- Pd3Se (Cmcm, orthorhombic): DFT-r2SCAN ΔEf -0.2 eV/atom
- AgMgAs (P4/nmm, tetragonal): DFT-HSE06 theoretical band gap 0.0 eV
- Al2YLaO6 (P4/mmm, tetragonal), 1 + 1 superlattice: GW (G0W0 from HSE06) (remark: doubtful: the result may have an error that comes from the set-up or the analysis) photon energy at which the absorption coefficient reaches 10 μm⁻¹ 6.692 eV, RI at 193 nm 2.540, extinction coefficient κ (λ = 193 nm) 0.028
- AuSrAs (P6_3/mmc, hexagonal): MACE-MPA-0 (machine-learned potential) ΔEf -0.9 eV/atom